Within r²SCAN, a Zn atom (bonded to 5 O; 2.76 Å from the defect) at interstitial H (charge -1; as a hydroxyl; nearest metals Ga at 2.4 Å, Ga at 2.5 Å, Zn at 2.8 Å, Ga at 2.9 Å and Ga at 3.1 Å) in amorphous-phase InGaZnO4 (remark: such values missed their lab check; a learned potential made the glass; metals trap two of the electrons, and in HSE06 such forms are almost never as stable as charge +1) is found to have a ⁶⁷Zn C_Q of 9.1 MHz and a quadrupolar asymmetry parameter η_Q of 0.49.